Formula & Symmetry & Case & Method & Remark & Result \\
\hline
rock salt ZnO with Mg on 25% of the cation sites & - & stress-free, one quasi-random Zn36Mg12O48 cell & DFT (LDA) & not checked against measurements & lattice constant a 4.200 Å \\
Gd-doped polar orthorhombic ZrO2 (Pca2₁) with Gd on 6.25% of cation sites and charge-compensating vacancies on 1.56% of O sites & - & film orientation (111), biaxial strain +2%, alloy model: one Zr30Gd2O63 SQS, domain state: single, tensor axes: 1 = long axis, 3 = P direction from the fluorite reference & DFT-r2SCAN & not checked against measurements & second-order elastic constant C11 262 GPa; second-order elastic constant C22 357 GPa; second-order elastic constant C33 363 GPa; second-order elastic constant C23 114 GPa; second-order elastic constant C13 72 GPa; second-order elastic constant C12 95 GPa \\
capacitor at V = 0 (film: wurtzite AlN (0001), both electrodes: TiN (111) with Ti termination) & - & 12 cation layers, mismatch taken up by straining the rock-salt TiN, abrupt interfaces, no domain walls & spin-polarized r2SCAN+rVV10 on geometries relaxed without spin & the same calculation in r2SCAN+rVV10 missed its lab check; sensitive to spin; includes any change in the interface's bonding & switching-induced shift of the electron injection barrier (P away from minus toward the electrode) -0.20 eV \\
H2PO4⁻-promoted Si–O bond hydrolysis of the SiO2 cluster model Si(OH)2F-OSi(OH)3 in water & - & with 3 extra explicit water molecules and 1 M etchant, via an associative route & ωB97M-V/SMD//B3LYP-D4 & this method missed its lab check & largest free energy barrier at 25 °C measured from the reactants or any preceding minimum 60.2 kJ/mol; common logarithm of the transition-state theory (TST) rate per bond per second in 1 molar etchant at 25 °C 2.3; decimal logarithm of the second-order Eyring rate coefficient per bond in dm³ mol⁻¹ s⁻¹ at 25 °C and infinite dilution 5.2 \\
amorphous phase of InGaZnO4 (270 K/ps quench) & - & Zn atom (bonded to 4 O; 3.85 Å from the defect) at interstitial H (charge -1; as H on metal; nearest metals Ga at 1.7 Å, Ga at 1.8 Å, Ga at 2.5 Å, In at 2.8 Å and Ga at 3.2 Å) & HSE06 on r2SCAN geometries & such values missed their lab check; a learned potential made the glass; usually not the lowest form at this charge; includes a lasting rearrangement of the glass & ⁶⁷Zn NQCC (C_Q) -33.8 MHz \\
ZnO (space group P6_3mc) doped with 5.9×10²⁰ cm⁻³ of Hf replacing 1.39% of the Zn atoms & - & periodic neutral impurities, r2SCAN lattice of the undoped host, spin-orbit coupling neglected & TASK on r2SCAN geometries & not checked against measurements & shift of the lowest VBM sublevel (doped − undoped) -0.304 eV; spectral weight (SW) of the lowest of the levels split from the top of the valence band 17 %; shift of the second-lowest VBM sublevel (doped − undoped) 0.061 eV; share of the valence-band-edge spectral weight in the second-lowest split level 75 % \\
the gas-phase dissociation SiMeCl → SiCl + CH3 & - & - & CCSD(T)//ωB97X-D3(BJ) & not checked against measurements & bond dissociation energy (BDE) at 0 K 3.11 eV \\
Gd-substituted m-phase Hf0.5Zr0.5O2 (P21/c) with a Gd cation fraction of 6.25% and a compensating O-vacancy fraction of 1.56% & - & epitaxial constraint: polar phase (001), biaxial strain -2%, orientation of lowest energy for this phase, 1 SQS, Hf15Zr15Gd2O63 & DFT-PBEsol & not checked against measurements & min(apc, bpc, cpc) 4.951 Å; intermediate edge length of the pseudocubic cell 5.154 Å; longest cell edge in the pseudocubic setting 5.397 Å \\
ScAl7N8 & Cm & C on N's site, an ordered alloy, on the 4b site with 3 Al + 1 Sc neighbours at a mean 1.91 Å & r2SCAN with HSE06 band edges & such peaks were too low in GaN; this method missed its lab check on levels & emission peak energy for radiative electron capture in charge state 0 2.04 eV \\
Cl-modified Cu(110) (1.4 Cl nm⁻² added to the bare surface) & - & recoil ejection of CuCl from the surface, kick along the outward normal to the group CuCl as a whole with ligands that it shared with its neighbours, which has 7 Cu-Cu and 1 Cl-Cu bonds to the surface and whose Cu lies 1.83 Å below the highest atom, 0.72 nm² cell at 0 K, one trajectory after a recoil of 4.452 eV & r2SCAN molecular dynamics & - & outward normal displacement Δz of CuCl at 20.61 fs 0.590 Å; outward normal displacement Δz of CuCl at 37.28 fs 1.01 Å; outward normal displacement Δz of CuCl at 63.94 fs 1.57 Å; outward normal displacement Δz of CuCl at 90.71 fs 2.03 Å; outward normal displacement Δz of CuCl at 130.9 fs 2.55 Å; outward normal displacement Δz of CuCl at 184.48 fs 3.03 Å \\
normal Zn-O bond near the interface of a-Al2O3 on a-InGaZn4O7 & - & 0.1 Å into the amorphous InGaZn4O7 from interface 2, total charge 0, reaction: Zn-O + H2 → Zn-H + H-O & HISS & one path at one site in one model; not checked against measurements & barrier for the forward reaction 1.00 eV; backward barrier 1.22 eV; reaction energy ΔEr (EFS − EIS) -0.22 eV \\
CH2C(C)C(CH2)O* fragmentation step giving CH2CO* + CH2CC* on an Ru(10-11) slab & - & - & optB88-vdW//rev-vdW-DF2 & the same calculation in rev-vdW-DF2 missed its lab check & ETS − EIS, with the adsorbed reactant as initial state 0.67 eV \\
polar o-phase (Pca21) HfO2 (001) layer between two grounded Ni-terminated NiSi2 (001) contacts & - & 8-cation-plane slab, NiSi2 in the fluorite structure epitaxially strained to the slab, atomically abrupt contacts, no domain walls, zero of polarization at cubic fluorite & LDA on r2SCAN+rVV10 geometries & the same calculation in r2SCAN+rVV10 missed its lab check; the electrode is strained by up to 6.7%; includes any change in the interface's bonding & switching-induced shift of the electron injection barrier (P away from minus toward the electrode) -0.12 eV \\
pair of neutral P and In atoms in vacuum & - & lowest state found, E(AB) − E(A) − E(B) & scalar-relativistic CCSD(T) & not checked against measurements & interatomic potential at 2 Å -0.044 eV; interatomic potential at 2.2 Å -1.150 eV \\
amorphous In-Ga-Zn-O (In:Ga:Zn = 1:2:1) & - & O atom (bonded to 1 In and 2 Ga; 3.47 Å from the defect) at interstitial H (charge -1; as a hydroxyl; nearest metals Zn at 2.5 Å, Zn at 2.5 Å, Zn at 2.5 Å, Ga at 3.2 Å and Ga at 3.2 Å) & DFT-r2SCAN & not checked against measurements; a learned potential made the glass; metals trap two of the electrons, and in HSE06 such forms are almost never as stable as charge +1; includes a lasting rearrangement of the glass; without the cell's charged background, about 0.2 eV higher per unit of positive charge; with the core hole its sign may differ & initial-state oxygen 1s core-electron binding energy minus its mean value in the film without defects 0.50 eV; O 1s binding energy shift without final-state effects, relative to the same atom in the absence of the defect 0.09 eV \\
gas-phase EI fragmentation pathway CoCl(CO)3 + e⁻ → Co(CO)3 + Cl⁺ + 2e⁻ & - & - & B2GP-PLYP-D3(BJ)//ωB97X-D3(BJ) & not checked against measurements; a ground state's spin is unsure; spin-contaminated & 0 K thermochemical threshold energy 16.62 eV \\
OH-covered a-HfO2 with 6.7 OH nm⁻² & - & reaction O-Hf(NMe2)3* + H2O → O-Hf(NMe2)2(OH)* + HNMe2 (co-reactant's ligand exchange; following O-H* + Hf(NMe2)4 → O-Hf(NMe2)3* + HNMe2; the grafted Hf is bonded to one O and one OH of the surface), 1.19 nm² supercell & ωB97M-V//r2SCAN+rVV10 & r2SCAN+rVV10 missed its lab check on barriers; a barrierless path may exist; one patch of a glass that a learned potential made; the barrier may be largely the molecule's release from another site & activation barrier relative to the adsorbed state 0.41 eV; energy of the transition state above the separated reactants -0.47 eV; backward barrier from the adsorbed products 1.07 eV; overall energy barrier including desorption (largest rise from any state to a later one) 0.66 eV \\
4H-carborundum & - & Zn_Si, 4H polytype, 1×10²⁰ cm⁻³ neutral defects on hexagonal Si sites, 2 unpaired electrons each & r2SCAN + T-matrix and Boltzmann transport & this method missed its lab check; leaves out scattering by the defect's spin or reorientation; rough, as its electronic state depends on the k-points & κ_lat perpendicular to c at 300 K 179 W/m-K; κph(300 K) along c 160 W/m-K \\
slab of Si(111) whose top-layer atoms are each capped with one H & - & etch step (*Si)GeH2F + H2O(g) → *SiH + GeH2F(OH)(g) (H2O breaking the last Ge-Si back bond), cell area 1.15 nm² & transition-state theory on HSE06-D3(BJ)//r2SCAN+rVV10 with a ωB97M-V cluster correction & r2SCAN+rVV10 missed its lab check on barriers & log10 of the rate of passage through the TS in s⁻¹ per free site from the gas-phase reactant at 1 Torr and 25 °C -23.7; log10 of the rate of passage through the TS in s⁻¹ per free site from the gas-phase reactant at 1 Torr and 250 °C -12.6; log10 of the rate of passage through the TS in s⁻¹ per free site from the gas-phase reactant at 1 Torr and 600 °C -6.5; log base 10 of the per-second reaction rate constant of the adsorbed species at 25 °C -17.9; log base 10 of the per-second reaction rate constant of the adsorbed species at 250 °C -5.4 \\
IrF4 on Al/Ir-terminated IrAl(110) & - & - & optB88-vdW//rev-vdW-DF2 & the same calculation in rev-vdW-DF2 missed its lab check on binding energies & Gibbs adsorption energy within the harmonic approximation at 200 °C and 10 Pa -3.87 eV; Gibbs adsorption energy within the harmonic approximation at 300 °C and 10 Pa -3.58 eV; Gibbs adsorption energy within the harmonic approximation at 400 °C and 10 Pa -3.29 eV \\
wurtzite GaN & P63mc & P on N's site next to interstitial F, charge 0, spin 1/2, about Cs symmetry, nucleus: Ga with 3 N at 1.92 to 1.95 Å, 1 F at 2.11 Å and 1 P at 2.35 Å, 2.35 Å from the atom with the most spin & PBEsol on HSE06 geometries & this charge is never the stable one; the isotropic part lacks core polarization & A_iso(⁶⁹Ga) 25.7 MHz; dipolar hyperfine coupling T(⁶⁹Ga) (A∥ = A_iso + 2T) 18.5 MHz \\
diffusion of the pair of substitutional S and a vacancy on Si sites along the (114)[1-10] symmetric tilt grain boundary in C11b WSi2 & - & - & RPBE & not checked against measurements & migration barrier along [1-10] 1.77 eV; migration barrier along [22-1] 3.30 eV; minimum migration barrier over directions, relative to the bulk value 0.60 eV; migration barrier in the easiest direction minus the bulk's, plus the segregation energy -1.93 eV \\
pair of neutral H and Li atoms in vacuum & - & lowest state found, E(AB) − E(A) − E(B) & scalar-relativistic r2SCAN & not checked against measurements & interatomic potential at 1.2 Å -1.548 eV \\
the gas-phase dissociative ionization e⁻ + Hf(SiH3)Cl3 → HfCl3⁺ + SiH3 + 2 e⁻ & - & - & CCSD(T)//ωB97X-D3(BJ) & not checked against measurements & 0 K thermochemical threshold energy 10.45 eV \\